Computed values

r2SCAN+rVV10 predicts that a surface Hf atom (bonded to 6 O, and to Br of the adsorbate; 1.1 Å below the adsorbate-free surface's top heavy atom) beside reacted HBr (split into Br (on Hf) and H (on O)) on monoclinic HfO2(001) hydroxylated to 7.6 bridged OH groups/nm² (0.95 nm⁻² coverage) (remark: other products may be lower) has a minimum bond distance r_min(Hf–O) of 2.06 angstrom, a longest Hf–O bond length of 2.25 angstrom and a hafnium–bromine bond distance to the adsorbate of 2.81 angstrom.